{"formula": "the aqueous equilibrium [In(H2O)6]³⁺ + C2H4N4 ⇌ [In(C2H4N4)(H2O)5]³⁺ + H2O", "case": "ligand, in any protonation state: 3-amino-1,2,4-triazole", "xc": "ωB97M-V/C-PCM//B3LYP-D4 with no outer waters", "remark": "the same calculation in ωB97M-V/SMD missed its lab check", "log10 of the binding constant at 25 °C": 9.3}
{"formula": "reaction [Co(H₂O)₆]²⁺ + C₂F₃O₂⁻ ⇌ [Co(C₂F₃O₂)(H₂O)₅]⁺ + H₂O in aqueous solution", "case": "ligand, in any protonation state: trifluoroacetate", "xc": "ωB97M-V/SMD//B3LYP-D4 with no outer waters", "remark": "this method missed its lab check; the method's mean absolute error on like measurements is 8.1 log units", "log10 of the binding constant at 25 °C": 2.5, "standard Gibbs energy of reaction at 25 °C [kJ/mol]": -14.0}
{"formula": "reaction [Cu(H₂O)₆]²⁺ + CHO₂⁻ ⇌ [Cu(CHO₂)(H₂O)₅]⁺ + H₂O in aqueous solution", "case": "ligand, in any protonation state: formate", "xc": "ωB97M-V/C-PCM//B3LYP-D4 with no outer waters", "remark": "the same calculation in ωB97M-V/SMD missed its lab check", "log10 of the binding constant at 25 °C": 13.6}
{"formula": "complex formation in water (C₂H₄NO₂⁻ + [Y(H₂O)₈]³⁺ ⇌ [Y(C₂H₄NO₂)(H₂O)₆]²⁺ + 2 H₂O)", "case": "ligand, in any protonation state: glycinate", "xc": "r2SCAN-D4/SMD//B3LYP-D4 with no outer waters", "remark": "the same calculation in ωB97M-V/SMD missed its lab check; the method's mean absolute error on like measurements is 8.8 log units", "log10 of the binding constant at 25 °C": 10.1}
{"formula": "reaction [Cu(H₂O)₆]²⁺ + H₂NSO₃⁻ ⇌ [Cu(H₂NSO₃)(H₂O)₅]⁺ + H₂O in aqueous solution", "case": "ligand, in any protonation state: sulfamate", "xc": "PBE0-D3(BJ)/SMD//B3LYP-D4 with 12 explicit outer waters", "remark": "the same calculation in ωB97M-V/SMD missed its lab check; the method's mean absolute error on like measurements is 2.2 log units", "log10 of the binding constant at 25 °C": 3.5}
{"formula": "anation of [MoF₅(H₂O)]⁻ by F⁻ to [MoF₆]²⁻ in aqueous media (leaving group H₂O)", "xc": "ωB97M-V/C-PCM//B3LYP-D4 with no outer waters", "remark": "the same calculation in ωB97M-V/SMD missed its lab check", "log10 of the binding constant at 25 °C": 15.2}
{"formula": "the aqueous equilibrium [Cu(H2O)6]²⁺ + C2H3N ⇌ [Cu(C2H3N)(H2O)4]²⁺ + 2 H2O", "case": "ligand, in any protonation state: acetonitrile", "xc": "ωB97M-V/SMD//B3LYP-D4 with 12 explicit outer waters", "remark": "this method missed its lab check; the method's mean absolute error on like measurements is 1.8 log units", "log10 of the binding constant at 25 °C": 2.0, "standard Gibbs energy of reaction at 25 °C [kJ/mol]": -11.7}
{"formula": "complex formation in water (C₆H₄NO₂⁻ + [In(H₂O)₆]³⁺ ⇌ [In(C₆H₄NO₂)(H₂O)₄]²⁺ + 2 H₂O)", "case": "ligand, in any protonation state: picolinate", "xc": "r2SCAN-D4/SMD//B3LYP-D4 with 12 explicit outer waters", "remark": "the same calculation in ωB97M-V/SMD missed its lab check; the method's mean absolute error on like measurements is 1.9 log units", "log10 of the binding constant at 25 °C": 9.8}
{"formula": "ligand exchange reaction [Fe(H₂O)₆]³⁺ + CH₂N₅⁻ → [Fe(CH₃N₅)(OH)(H₂O)₄]²⁺ + H₂O in water", "case": "ligand, in any protonation state: 5-aminotetrazolate", "xc": "ωB97M-V/SMD//B3LYP-D4 with no outer waters", "remark": "this method missed its lab check; the method's mean absolute error on like measurements is 8.1 log units", "log10 of the binding constant at 25 °C": 17.6, "standard Gibbs energy of reaction at 25 °C [kJ/mol]": -100.6}
{"formula": "the aqueous equilibrium [Ce(H2O)8]³⁺ + Br⁻ ⇌ [CeBr(H2O)8]²⁺", "xc": "ωB97M-V/SMD//B3LYP-D4 with no outer waters", "remark": "this method missed its lab check; the method's mean absolute error on like measurements is 8.1 log units", "log10 of the binding constant at 25 °C": 3.1, "standard Gibbs energy of reaction at 25 °C [kJ/mol]": -17.5}
{"formula": "ligand exchange reaction [Ga(H₂O)₆]³⁺ + C₄H₄NO₂⁻ → [Ga(C₄H₅NO₂)(OH)(H₂O)₄]²⁺ + H₂O in water", "case": "ligand, in any protonation state: succinimidate", "xc": "ωB97M-V/SMD//B3LYP-D4 with 12 explicit outer waters plus a DLPNO-CCSD(T) correction found without them", "remark": "the same calculation in ωB97M-V/SMD missed its lab check; the method's mean absolute error on like measurements is 2.3 log units; a structure keeps a stray imaginary mode", "log10 of the binding constant at 25 °C": 5.6}
{"formula": "binding of C₂H₂O₂S²⁻ to [Ga(H₂O)₆]³⁺ in water to give [Ga(C₂H₂O₂S)(H₂O)₄]⁺ and 2 H₂O", "case": "ligand, in any protonation state: thioglycolate", "xc": "ωB97M-V/SMD//B3LYP-D4 with 12 explicit outer waters", "remark": "this method missed its lab check; the method's mean absolute error on like measurements is 1.8 log units", "log10 of the binding constant at 25 °C": 14.4, "standard Gibbs energy of reaction at 25 °C [kJ/mol]": -82.3}
{"formula": "the aqueous equilibrium [Cd(H2O)7]²⁺ + C2H7NO ⇌ [Cd(C2H7NO)(H2O)4]²⁺ + 3 H2O", "case": "ligand, in any protonation state: ethanolamine", "xc": "LC-ωPBE-D3(BJ)/SMD//B3LYP-D4 with no outer waters", "remark": "the same calculation in ωB97M-V/SMD missed its lab check; the method's mean absolute error on like measurements is 8.8 log units", "log10 of the binding constant at 25 °C": 9.6}
{"formula": "ligand exchange reaction [La(H₂O)₉]³⁺ + C₂H₃O₂⁻ → [La(C₂H₃O₂)(H₂O)₈]²⁺ + H₂O in water", "case": "ligand, in any protonation state: acetate", "xc": "ωB97M-V/SMD//B3LYP-D4 with 12 explicit outer waters", "remark": "this method missed its lab check; the method's mean absolute error on like measurements is 1.8 log units", "log10 of the binding constant at 25 °C": 1.2, "standard Gibbs energy of reaction at 25 °C [kJ/mol]": -6.8}
{"formula": "binding of SO₄²⁻ to [La(H₂O)₉]³⁺ in water to give [La(SO₄)(H₂O)₇]⁺ and 2 H₂O", "case": "ligand, in any protonation state: sulfate", "xc": "LC-ωPBE-D3(BJ)/SMD//B3LYP-D4 with no outer waters", "remark": "the same calculation in ωB97M-V/SMD missed its lab check; the method's mean absolute error on like measurements is 8.8 log units", "log10 of the binding constant at 25 °C": 10.9}
{"formula": "the aqueous equilibrium [Au(H2O)2]⁺ + C3H4N2 ⇌ [Au(C3H4N2)(H2O)]⁺ + H2O", "case": "ligand, in any protonation state: imidazole", "xc": "PBE0-D3(BJ)/SMD//B3LYP-D4 with no outer waters", "remark": "the same calculation in ωB97M-V/SMD missed its lab check; the method's mean absolute error on like measurements is 8.8 log units", "log10 of the binding constant at 25 °C": 14.9}
{"formula": "ligand exchange reaction [Zn(H₂O)₆]²⁺ + CH₄N₂O → [Zn(CH₄N₂O)(H₂O)₅]²⁺ + H₂O in water", "case": "ligand, in any protonation state: urea", "xc": "r2SCAN-D4/SMD//B3LYP-D4 with 12 explicit outer waters", "remark": "the same calculation in ωB97M-V/SMD missed its lab check; the method's mean absolute error on like measurements is 1.9 log units", "log10 of the binding constant at 25 °C": 0.6}
{"formula": "ligand exchange reaction [Ru(H₂O)₆]³⁺ + C₆H₄N₃⁻ → [Ru(C₆H₅N₃)(OH)(H₂O)₄]²⁺ + H₂O in water", "case": "ligand, in any protonation state: benzotriazole", "xc": "ωB97M-V/SMD//B3LYP-D4 with 12 explicit outer waters", "remark": "this method missed its lab check; the method's mean absolute error on like measurements is 1.8 log units", "log10 of the binding constant at 25 °C": 14.3, "standard Gibbs energy of reaction at 25 °C [kJ/mol]": -81.5}
{"formula": "[Co(H₂O)₆]³⁺(aq) + SO₄²⁻(aq) ⇌ [Co(SO₄)(H₂O)₅]⁺(aq) + H₂O", "case": "ligand, in any protonation state: sulfate", "xc": "PBE0-D3(BJ)/SMD//B3LYP-D4 with no outer waters", "remark": "the same calculation in ωB97M-V/SMD missed its lab check; the method's mean absolute error on like measurements is 8.8 log units", "log10 of the binding constant at 25 °C": 21.7}
{"formula": "aqueous complexation of the [Ag(H₂O)₅]⁺ cation by the C₂H₄NO₂⁻ anion to produce [Ag(C₂H₄NO₂)(H₂O)₃] + 2 H₂O", "case": "ligand, in any protonation state: glycinate", "xc": "DLPNO-CCSD(T)/CBS//B3LYP-D4 plus ωB97M-V/SMD solvation with no outer waters", "remark": "the same calculation in ωB97M-V/SMD missed its lab check; the method's mean absolute error on like measurements is 9.5 log units; a structure keeps a stray imaginary mode", "log10 of the binding constant at 25 °C": 8.4}
{"formula": "reaction [Zn(H₂O)₆]²⁺ + CH₃O₃S⁻ ⇌ [Zn(CH₃O₃S)(H₂O)₅]⁺ + H₂O in aqueous solution", "case": "ligand, in any protonation state: methanesulfonate", "xc": "ωB97M-V/C-PCM//B3LYP-D4 with no outer waters", "remark": "the same calculation in ωB97M-V/SMD missed its lab check", "log10 of the binding constant at 25 °C": 4.9}
{"formula": "[Fe(H₂O)₆]³⁺(aq) + C₃H₄N₂(aq) ⇌ [Fe(C₃H₄N₂)(H₂O)₅]³⁺(aq) + H₂O", "case": "ligand, in any protonation state: imidazole", "xc": "ωB97M-V/SMD//B3LYP-D4 with 12 explicit outer waters", "remark": "this method missed its lab check; the method's mean absolute error on like measurements is 1.8 log units", "log10 of the binding constant at 25 °C": 3.4, "standard Gibbs energy of reaction at 25 °C [kJ/mol]": -19.4}
{"formula": "ligand exchange reaction [In(H₂O)₆]³⁺ + C₇H₅O₂⁻ → [In(C₇H₅O₂)(H₂O)₅]²⁺ + H₂O in water", "case": "ligand, in any protonation state: benzoate", "xc": "r2SCAN-D4/SMD//B3LYP-D4 with 12 explicit outer waters", "remark": "the same calculation in ωB97M-V/SMD missed its lab check; the method's mean absolute error on like measurements is 1.9 log units", "log10 of the binding constant at 25 °C": 5.3}
{"formula": "ligand exchange [Ga(H₂O)₆]³⁺ + F⁻ → [GaF(H₂O)₅]²⁺ + H₂O in water", "xc": "r2SCAN-D4/SMD//B3LYP-D4 with no outer waters", "remark": "the same calculation in ωB97M-V/SMD missed its lab check; the method's mean absolute error on like measurements is 8.8 log units", "log10 of the binding constant at 25 °C": 24.7}